First-principles data

GeSb2STe3 in R3m, Au substituting for Ge, 1 in 4
functional: r2SCAN+rVV10
remark: doubtful
c-axis length: 40.90 Å

CaCu5-type LaCu5 in P6/mmm, Au substituting for Cu (8-fold site), 10% Au
functional: PBEsol
c-axis length: 4.101 Å
average bond length at the dopant site (8 nearest neighbors): 2.621 Å
relative change in volume per atom: 3.317 %